Q: What does r2SCAN+rVV10 give for the (1 1 0) facet of Mg-Hf-Ni-Zn compound MgHfNiZn [F4̄3m] (film 8.9 angstroms in thickness)?
A: The surface energy per unit area is 1.81 J/m^2.

Q: What does LDA+SOC give for the (1 0 0) facet of Fe₂CaSiP [I4mm] (film 3.9 angstroms in thickness)?
A: The average DOS within approximately ±0.2 eV of the Fermi level is 1.012 states/eV per atom, the largest local spin magnetic moment μ_spin is 1.472 Bohr magnetons and the maximum on-site orbital magnetic moment (absolute value) is 0.049 Bohr magnetons.

Task: estimate the HSE06 hybrid DFT result for a neutral Pd vacancy (site 2 of 4) in Nb2Pd9Sb [P4/mmm] (24-atom cell, from the pure elements) (remark: doubtful: it includes the strain energy of another functional's geometry).
Answer: defect formation enthalpy ΔHf 2.62 eV

Task: estimate the r2SCAN+D3(BJ)-ATM result for YZr₄O₉ (yttrium zirconium oxide) [P1].
Answer: average DOS within approximately ±0.4 eV of the Fermi level 0.298 states/eV per atom

Task: estimate the r2SCAN+D3(BJ) result for the neutral point defect Ti_Pd in Ti-Pd-Cu compound Ti₂PdCu₂ [P4/nmm] (supercell size: 40 atoms).
Answer: average DOS within approximately ±0.4 eV of the Fermi level 0.644 states/eV per atom

Task: estimate the HISS+SOC result for Na₄UO₅ (sodium uranium oxide) [I4/m].
Answer: calculated smallest direct gap 4.953 eV

Task: estimate the HSE12 result for the W-Pd-Au compound WPd₄Au [Pmmm].
Answer: calculated band gap 0.00 eV

Task: estimate the r2SCAN meta-GGA result for a neutral Ni vacancy (site 1 of 4) in La3YNi8 [Cm] (36-atom cell).
Answer: average DOS within approximately ±0.4 eV of the Fermi level 0.668 states/eV per atom